First-principles data

compound	symmetry	method	ferroelectric switching barrier [meV per atom]
Bi2FeScO6	P21	r²SCAN+U, an upper bound	13.2